Simulation summary

Within transition-state theory on HSE06-D3(BJ)//r²SCAN+rVV10, the etch step (*Si)2(*SiCl)Si• + COF2(g) → (*Si)2(*SiCl)SiF + COF(g) (the dangling bond taking F from COF2) on Si(100)-(2×1), with one Cl on each dimer atom (1.18 nm² cell) (remark: this method missed its lab check on barriers; semilocal DFT tends to lower or remove radicals' barriers) is found to have a decadic logarithm of the barrier-crossing frequency per vacant site in s⁻¹ from the gas at 1 Torr and 25 °C of -17.6, a decadic logarithm of the barrier-crossing frequency per vacant site in s⁻¹ from the gas at 1 Torr and 250 °C of -8.6 and a decadic logarithm of the barrier-crossing frequency per vacant site in s⁻¹ from the gas at 1 Torr and 600 °C of -3.6.